Computed values

[DD-r2SCAN] InGaZnO4 (P2/m, no. 10), tungsten–vacancy defect pair (W_{In}–v_{In}), cation-ordered phase, lowest-total-energy configuration at each defect charge (remark: not checked against measurements): lowest principal value of the elastic dipole (positive if it expands the crystal) (charge 0) = -7.6 eV, middle principal value of the elastic dipole (positive if it expands the crystal) (charge 0) = -4.4 eV, highest principal value of the elastic dipole (positive if it expands the crystal) (charge 0) = 6.6 eV
[HSEsol] wurtzite ZnO (P63mc, no. 186), ruthenium at the zinc position, lowest formation energy configuration for each q (remark: not checked against measurements): lowest principal value of the elastic dipole (positive if it expands the crystal) (charge +1, Fermi level at the valence band top) = 6.8 eV, middle principal value of the elastic dipole (positive if it expands the crystal) (charge +1, Fermi level at the valence band top) = 8.1 eV, highest principal value of the elastic dipole (positive if it expands the crystal) (charge +1, Fermi level at the valence band top) = 8.1 eV
[PBEsol on HSE06 geometries] monoclinic HfO2, carbon–carbon defect pair (C_{O}–C_{O}), charge +1, spin 1/2, on the O site with 3 Hf at a mean 2.08 Å and the O site with 3 Hf at a mean 2.08 Å, about C1 symmetry, nucleus: Hf with 6 O at 2.05 to 2.21 Å and 1 C at 2.36 Å, 2.36 Å from the atom with the most spin (remark: hardly checked against measurements for such a metal; the orbital term is left out, and may be large; the isotropic part lacks core polarization): isotropic ¹⁷⁷Hf hyperfine coupling a = -8.93 MHz, axial ¹⁷⁷Hf hyperfine coupling b (A∥ = a + 2b) = 2.13 MHz
[optB88-vdW//r2SCAN+rVV10] a-SiO2 (4.1 OH/nm²), MoO2Cl2 adsorbed on a full inhibitor layer of methanesulfonic acid (bound by MeSO3H + OH* → CH3SO3* + H2O; 3.4 per nm²), less one molecule per cell,, simulation cell cross-section 1.45 nm² (remark: not checked against measurements; one patch of a glass that a learned potential made; the slab has a lower form): molecular adsorption energy (negative if bound) = -0.83 eV